Simulation summary

We ran r²SCAN on a (20-1)-oriented surface of LiMg₃Ga₃ in C2/m, #12 and found that its surface energy is 0.7 J/m2.

We ran r²SCAN on the (11-3) surface of Ca2Pd2In in C2/c and found that its work function is 3.4 eV.

We ran r²SCAN on Sr₃Au₂ in R-3, #148 and found that its formation energy is -0.7 eV/atom.

When MgNi₄Zn₈ in I4/mmm, #139 is calculated with r²SCAN, the width of the hyperbolic range of photon energy is 0.00 eV, the chroma C* is 2, the lightness L* is 77, the redness a* is 0.00, the yellowness b* is 2 and the least plasma energy over polarisations is 4.85 eV.

When wurtzite-derived Zn₂PN₃ (temperature: 300) is calculated with HSE06, the lattice thermal conductivity in its best direction at 300 K by the Boltzmann equation in HSE06 is 32.44 W/(m K), the mean lattice thermal conductivity with one isotope of each element at 300 K by the Boltzmann equation in HSE06 is 30.70 W/(m K), the share of the heat-carrying phonons' scattering that is by four-phonon collisions at 300 K by the Boltzmann equation in HSE06 is 4.8 %, the free path beyond which half of the heat is carried at 300 K by the Boltzmann equation in HSE06 is 310.3 nm, the lattice thermal conductivity along a at 300 K by the Boltzmann equation in HSE06 is 29.17 W/(m K) and the lattice thermal conductivity along b at 300 K by the Boltzmann equation in HSE06 is 26.46 W/(m K).

We ran r²SCAN on BaSrAuSi₃ in Cmme, #67 and found that its volume is 25 Å³/atom.

When Pd₂InGa in P6₃/mmc, #194 is calculated with r²SCAN, the formation energy is -0.6 eV/atom.

When Zr3AlC4 in Pm-3m is calculated with linear response in PBEsol, the electron-phonon coupling λ is 0.42.

We ran HSE06 on ZnAlON in Pca2₁, #29 and found that its calculated least direct gap is 3.64 eV, its density is 4.60 g/cm³ and its energy above competing phases is 13 meV/atom.

When VSe in P63/mmc is calculated with r²SCAN, the largest atomic moment is 2.38 μB, the magnetisation is 0.00 T and the lead of parallel spins over the best other order is -240 meV per magnetic atom.

We ran r²SCAN on the (10-10) surface of Hf5Sn3C in P63/mcm and found that its surface energy is 1.4 J/m2.

When a (0001)-oriented surface of Ti₂In₂N in R-3m, #166 is calculated with r²SCAN, the surface energy is 0.6 J/m2.